Computed values

α-BeO, uniaxial strain ε = +1.2% along [1-100] | PBEsol on HSE06 bands+SOC | one-third of the trace of the electron mobility tensor at room temperature 456.7 cm2/V·s | μn (∥ stress, 300 K) 462.3 cm2/V·s | mean transverse electron mobility (⊥ to the loading axis, 300 K) 453.9 cm2/V·s
rhombohedral AlIn2N4Sc [R-3m, rhombohedral], +1.2% equibiaxial strain in (0001) | PBEsol on HSE06 bands+SOC | one-third of the trace of the electron mobility tensor at room temperature 839.3 cm2/V·s | mean mobility of electrons parallel to the strained plane at room temperature 801.1 cm2/V·s | electron mobility perpendicular to the strained plane at room temperature 915.8 cm2/V·s | Tr(μh)/3 at room temperature 49.65 cm2/V·s | in-plane averaged hole mobility μh (strained plane, T = 300 K) 30.75 cm2/V·s | mobility of holes along the normal to the strained plane at room temperature 87.44 cm2/V·s
GeSiC2 [P-4m2], at 2.5 GPa | PBEsol on HSE06 bands+SOC (remark: doubtful) | one-third of the trace of the electron mobility tensor at room temperature 1473 cm2/V·s | mobility of electrons within the basal plane at room temperature 1111 cm2/V·s | electron mobility along the c axis at room temperature 2198 cm2/V·s | Tr(μh)/3 at room temperature 407.4 cm2/V·s | 300 K ab-plane hole mobility μh 409.9 cm2/V·s | 300 K hole mobility along the crystallographic c axis 402.5 cm2/V·s
KAsTe2 [R3m] | PBEsol on HSE06 bands+SOC | one-third of the trace of the electron mobility tensor at room temperature 369.3 cm2/V·s | mobility of electrons within the basal plane at room temperature 506.4 cm2/V·s | electron mobility along the c axis at room temperature 94.95 cm2/V·s | Tr(μh)/3 at room temperature 14.04 cm2/V·s | 300 K ab-plane hole mobility μh 19.03 cm2/V·s | 300 K hole mobility along the crystallographic c axis 4.061 cm2/V·s